Computed values

At the DFT-PBEsol level, a neutral vacant La site in Ni3PdLa2As4 (space group P-4m2) (supercell of 30 atoms) shows a density of states N(E) averaged over approximately E_F ± 0.4 eV of 0.554 states/eV per atom.
According to DFT-HSE06, Ba-site Sr (9-fold site) in Al5Ba5P (space group P-6m2) (substituted fraction x = 1/15) has a density of states N(E) averaged over approximately E_F ± 0.4 eV of 0.276 states/eV per atom.
According to DFT-r2SCAN, TaNb4ZrGe4 (space group P4/m) (remark: doubtful: the average over energy may be far from the value at the Fermi level itself, and can even change the other way) has a density of states N(E) averaged over approximately E_F ± 0.4 eV of 0.485 states/eV per atom.
At the r²SCAN-L level, Si-site Al in β-ZrSi (space group Cmcm) (substituted fraction x = 1/12) shows a density of states N(E) averaged over approximately E_F ± 0.4 eV of 0.331 states/eV per atom.
According to DFT-PBEsol, a neutral vacant Ni site in NiIr3Si2 (space group P-4m2) (supercell of 24 atoms) has a density of states N(E) averaged over approximately E_F ± 0.4 eV of 0.688 states/eV per atom.
According to DFT-PBEsol, Zn substituting for Cu (site 3 of 3) in Cu2C3S3 (space group P-1) (1 in 8) (remark: doubtful: the average over energy may be far from the value at the Fermi level itself, and can even change the other way) has a density of states N(E) averaged over approximately E_F ± 0.4 eV of 0.165 states/eV per atom.
According to DFT-PBEsol, YAu2Al4Si (space group P4/nmm) has a density of states N(E) averaged over approximately E_F ± 0.4 eV of 0.229 states/eV per atom.
At the DFT-HSE06 level, a neutral Cu-on-Ni antisite defect in CuNiV2 (space group P4/mmm) (supercell of 36 atoms) shows a density of states N(E) averaged over approximately E_F ± 0.4 eV of 0.643 states/eV per atom.
At the rVV10 level, ordered ZrBr2.5Cl0.5 (space group Amm2) shows a density of states N(E) averaged over approximately E_F ± 0.4 eV of 0.673 states/eV per atom.
At the DFT-r2SCAN level, a neutral Ni-on-Cu antisite defect (next to 6 Cu and 6 Ni) in Cu7Ni2 (space group P-31m) (supercell of 27 atoms) shows a density of states N(E) averaged over approximately E_F ± 0.4 eV of 0.584 states/eV per atom.
At the r²SCAN+D3(BJ)-ATM level, Mo13Nb2Ta (space group P4/mmm) (remark: doubtful) shows a density of states N(E) averaged over approximately E_F ± 0.4 eV of 0.447 states/eV per atom.
According to DFT-HSE06, a neutral Sb-on-Ni antisite defect in AuNi3Sb8 (space group R-3) (supercell of 48 atoms) has a density of states N(E) averaged over approximately E_F ± 0.4 eV of 0.328 states/eV per atom.
At the HISS level, a neutral vacant Pt site (site 2 of 4) in CuPt2 (space group P-1) (supercell of 36 atoms) shows a density of states N(E) averaged over approximately E_F ± 0.4 eV of 0.490 states/eV per atom.
At the DFT (LDA) level, Ni5AlS2 (space group I4/mmm) shows a density of states N(E) averaged over approximately E_F ± 0.4 eV of 0.572 states/eV per atom.
According to DFT-HSE06, a neutral vacant Sc site (next to 6 Cu, 2 Mg and 6 Sc) in Cu5Sc6Mg (space group Cmmm) (supercell of 36 atoms) has a density of states N(E) averaged over approximately E_F ± 0.4 eV of 0.567 states/eV per atom.
At the r²SCAN+rVV10 level, Fe-site Mn in cubic perovskite FeSrO3 (substituted fraction x = 1/8) shows a density of states N(E) averaged over approximately E_F ± 0.4 eV of 0.139 states/eV per atom, a near-E_F spin polarization of 19.66 %, a total spin moment per cell of 30.59 Bohr magnetons and a max. atomic spin moment m_s of 3.400 Bohr magnetons.
At the DFT-r2SCAN level, N-site As (site 2 of 2) in hexagonal Ta2N (space group P-31m) (substituted fraction x = 1/9) shows a density of states N(E) averaged over approximately E_F ± 0.4 eV of 0.376 states/eV per atom.
According to DFT-PBEsol, a neutral vacant Ge site (site 1 of 3) in Ni2NbZrGe4 (space group P4mm) (supercell of 32 atoms) has a density of states N(E) averaged over approximately E_F ± 0.4 eV of 0.662 states/eV per atom, a total spin moment per cell of 0.000 Bohr magnetons and a max. atomic spin moment m_s of 0.000 Bohr magnetons.
At the DFT-PBEsol level, a neutral O interstitial in Sn4Au3CaBa2 (space group P-4m2) (supercell of 30 atoms) shows a density of states N(E) averaged over approximately E_F ± 0.4 eV of 0.448 states/eV per atom.
At the DFT-PBEsol level, Al substituting for Zn in Sc4Ru2ZnGa (space group R-3m) (1 in 4) shows a density of states N(E) averaged over approximately E_F ± 0.4 eV of 0.550 states/eV per atom.
According to DFT-PBEsol, AlCo4Sc (space group F-43m) has a density of states N(E) averaged over approximately E_F ± 0.4 eV of 1.215 states/eV per atom, a near-E_F spin polarization of -41.35 % and a max. atomic spin moment m_s of 0.885 Bohr magnetons.
According to DFT-HSE06, Y-site La (next to 2 As and 4 Se) in Y4AsSe3 (space group Pm-3m) (substituted fraction x = 1/16) has a density of states N(E) averaged over approximately E_F ± 0.4 eV of 0.399 states/eV per atom.
According to r²SCAN+rVV10, Ti2Al3 (space group P4/m) has a density of states N(E) averaged over approximately E_F ± 0.4 eV of 0.559 states/eV per atom.
At the DFT-PBEsol level, a neutral H interstitial in WCr7 (space group R-3m) (32-atom cell) shows a density of states N(E) averaged over approximately E_F ± 0.4 eV of 0.811 states/eV per atom, a total spin moment per cell of 0.011 Bohr magnetons and a max. atomic spin moment m_s of 0.176 Bohr magnetons.
At the DFT-PBEsol level, a neutral Al-on-Mn antisite defect in AlPd6Mn (space group P4/mmm) (supercell of 32 atoms) shows a density of states N(E) averaged over approximately E_F ± 0.4 eV of 0.786 states/eV per atom, a near-E_F spin polarization of 9.10 %, a total spin moment per cell of 11.61 Bohr magnetons and a max. atomic spin moment m_s of 3.772 Bohr magnetons.
At the SCAN level, a neutral Al-on-Ni antisite (site 1 of 3) in CoNi3Al2 (space group P4mm) (24-atom cell) shows a density of states N(E) averaged over approximately E_F ± 0.4 eV of 0.507 states/eV per atom, a near-E_F spin polarization of -5.32 % and a max. atomic spin moment m_s of 1.536 Bohr magnetons.
At the r²SCAN+SOC level, N substituting for Se (6-fold site) in Ti3Se4 (space group P63/m) (12.5% N) shows a density of states N(E) averaged over approximately E_F ± 0.4 eV of 0.619 states/eV per atom.
According to DFT-HSE06, Sn-site As (site 2 of 4) in Sn7Ru2La3 (space group P2/m) (substituted fraction x = 1/14) has a density of states N(E) averaged over approximately E_F ± 0.4 eV of 0.490 states/eV per atom.
According to DFT-r2SCAN, a neutral Ta vacancy (site 2 of 3) in TaMoC2 (space group P-6) (36-atom cell) has a density of states N(E) averaged over approximately E_F ± 0.4 eV of 0.361 states/eV per atom.
At the DFT-PBEsol level, a neutral vacant Zr site in ordered Hf1.5Zr0.5CTe (space group P3m1) (supercell of 32 atoms) shows a density of states N(E) averaged over approximately E_F ± 0.4 eV of 0.278 states/eV per atom.
According to DFT-r2SCAN, S-site N in TiS (space group P-6m2) (substituted fraction x = 1/18) has a density of states N(E) averaged over approximately E_F ± 0.4 eV of 0.368 states/eV per atom.
At the WC level, In2ZnPt9 (space group P4/mmm) shows a density of states N(E) averaged over approximately E_F ± 0.4 eV of 0.716 states/eV per atom.